Simulation summary

Crystal & Space group & System & Functional & Energy of formation [eV per atom] & expt. \\
\hline
NiFeTi2O6 & P-1 & - & r2SCAN+U & -2.54 & - \\
PbNi3O4 & P4/nmm & - & r2SCAN+U & -1.13 & - \\
Ta$_4$Mo$_9$As$_4$ & C2/m & spin-restricted & r2SCAN & -0.23 & - \\
Mg$_{24}$IrN$_{15}$ & R-3 & - & HSEsol & -0.71 & - \\
Tb$_4$Ga$_{13}$ & P4/mmm & - & r2SCAN & -0.52 & - \\
Sr5Ge3 & P4/ncc & - & r2SCAN & -0.66 & - \\
Hf3ZrO6 & Cmm2 & - & LDA & -3.49 & - \\
ZnI$_2$ & P1 & - & r2SCAN & -0.67 & ZnI2 (I41/acd): formation enthalpy -49.98 kcal/mol (298 K) \\
GaAs$_3$O$_9$ & C2/c & - & r2SCAN+U & -1.47 & - \\
Ba$_3$SrGe$_2$ & P2$_1$/m & - & PBEsol & -0.55 & - \\
GaV$_2$O$_4$ spinel & Fd-3m & - & PBEsol & -2.08 & - \\
LiMg$_{14}$Ni$_4$TcO$_{20}$ & P-1 & - & r2SCAN+U & -2.55 & - \\
Mo$_2$In$_2$C & P6$_3$/mmc & - & r2SCAN & -0.05 & - \\
ceria (CeO2) & Fm-3m & - & r2SCAN & -3.72 & formation enthalpy -260.2 kcal/mol (fluorite, 298 K) \\
Zr$_5$Ti$_4$N$_{10}$ & Cmc2$_1$ & - & r2SCAN & -1.79 & - \\
pyrochlore La$_2$Ce$_2$O$_7$ & - & - & r2SCAN & -3.69 & - \\
ScGe2 & Cmcm & - & r2SCAN+rVV10 & -0.61 & - \\
Ti$_3$Pd$_5$In & P4/nmm & - & r2SCAN & -0.60 & - \\
Bi9AuNb4W4O36 & Pm & - & r2SCAN & -2.01 & - \\
HgZnTe$_2$ & I-42d & - & r2SCAN+rVV10 & -0.34 & - \\
NbO$_2$Br & P4/n & - & r2SCAN & -2.32 & - \\
NiMnO$_3$ & R3c & - & r2SCAN+U & -1.58 & - \\
KAsTeO$_6$ & Imma & - & r2SCAN & -1.37 & - \\
NbPt$_5$Si & P4/mmm & - & r2SCAN+rVV10 & -0.71 & - \\
GeP$_2$N$_4$ & Pna2$_1$ & - & r2SCAN+rVV10 & -0.45 & - \\
Ba$_4$SnAs$_4$ & P4$_2$/nmc & - & r2SCAN+rVV10 & -1.19 & - \\
Fe$_3$CoAl$_4$ & P4/mmm & - & r2SCAN & -0.29 & - \\
In$_3$AlAs$_4$ & P-43m & - & HSE06 & -0.41 & - \\
Cs$_2$K$_2$Mg$_3$F$_{10}$ & I4/mmm & - & r2SCAN & -3.47 & - \\
Li3Cu2Al3Se6I2 & I-43m & - & r2SCAN+rVV10 & -0.98 & - \\
Sr$_{10}$GaGe$_5$ & I422 & - & r2SCAN & -0.60 & - \\
GeAs & P-6m2 & - & vdW-DF-cx & 0.00 & - \\